When an O atom (bonded to C and Al, and to Ir of the surface) of intact adsorbed AlMe2(OiPr) on bare Ir(111) surface (θ = 0.98 nm⁻²) is calculated with r²SCAN+rVV10 (remark: partly dissociated, with a bond stretched by over 18%), the bonded O–C distance is 1.44 Å, the bonded O–Al distance is 1.80 Å, the O–Ir bond length to the surface is 2.15 Å and the z − z(top heavy atom of the adsorbate-free surface) is 2.2 Å. When a C atom (in C2H4O2; bonded to 3 H and C) of reacted acetic acid (inserted into a surface Ge-Si bond) on Si₀.₅Ge₀.₅(100) slab with one Si-bound OH and one Ge-bound H per dimer, alternating between the two sides of the row (θ = 0.82 nm⁻²) is calculated with HSE06 ΔSCF on r²SCAN+rVV10 geometries (remark: not checked against measurements; one random arrangement of the alloy; other products may be lower), the C 1s binding energy shift relative to C bonded to 3 H and C in gas-phase AcOH is -2.20 eV. We ran DFT-PBEsol on O-deficient, Mg-doped monoclinic ZrO₂ (P21/c), 3.12% of cation sites holding Mg and 1.56% of O sites empty for charge neutrality (Zr₃₁MgO₆₃ SQS supercell, one configuration, matched to the polar phase's (111) plane at +1% biaxial strain, own lowest-energy orientation) (remark: not checked against measurements; the monoclinic phase is strongly distorted) and found that its relative energy (polar Pca2_1 film = 0) is 17.2 meV per formula unit. When gaseous Nb(NEtMe)5 is calculated with PBE0-D3(BJ), the magnitude of the dipole moment is 0.68 D, the highest occupied molecular orbital (HOMO) energy is -5.42 eV, the calculated HOMO–LUMO gap is 4.76 eV, the E_ZPVE is 1452.6 kJ/mol, the standard molar entropy at 298 K is 783 J/(mol K) and the harmonic frequency of the strongest IR band is 1020 cm-1. When a Na-on-Hf substitution (Na_Hf) in monoclinic HfO₂ [P2₁/c] (N↑ − N↓ equivalent to 3 μB at q = +2 and 2 μB at q = +1) is calculated with DD-r²SCAN (remark: the spin is unsure; the same atoms are lower as another defect), the configuration-coordinate difference ΔQ between the q = +2 and q = +1 equilibrium geometries is 3.50 amu^½ Å and the maximum atomic displacement between charge states +2 and +1 is 0.21 Å. When Si-Si bond cleavage in SiH(OH)₂-SiH₃ (a cluster model of silicon) by OH⁻ in aqueous solution (3 extra explicit H2O, [etchant] = 1 M, associative pathway) is calculated with ωB97M-V/SMD//B3LYP-D4 (remark: this method missed its lab check), the activation free energy at 25 °C (largest rise from the reactants or any earlier minimum) is 38.4 kJ/mol, the log10 of the reaction rate per bond in 1/s from the Eyring equation at 25 °C with 1 M etchant is 6.1 and the Eyring log(k_2/M⁻¹ s⁻¹) per bond at 25 °C and infinite dilution is 7.8. We ran HSE06-D3(BJ)//r²SCAN+rVV10 on the reaction Co(OCH3)* + Cl* → Co vacancy + CoCl(OCH3)(g) at a top Co atom (originally bonded to 5 Cl) on (101̄4)-oriented CoCl₂ surface (1.49 nm² surface cell) (remark: not checked against measurements) and found that its etch product desorption energy is 3.25 eV. We ran r²SCAN on HSE06 geometries on a vacancy of N in Si2N2O [Cmc21] (charge +2, spin 1/2, about C1 symmetry, nucleus: O with 2 Si at 1.59 to 1.67 Å, 3.64 Å from the atom with the most spin) (remark: this charge is never the stable one; in a test radical the isotropic part was over 25% off the all-electron value) and found that its ¹⁷O Fermi contact term is -45.9 MHz and its anisotropic ¹⁷O hyperfine coupling constant b (A∥ = a + 2b) is -5.12 MHz.